Simulation summary

Compound, Symmetry, Theory, me* (12° from [110]) [m0], me* (8° from [1−1−1]) [m0], me* at 25° from the (100) plane normal [m0]
triclinic NaK2IBr6, No. 2, r²SCAN+rVV10, 0.87, 5.3, 27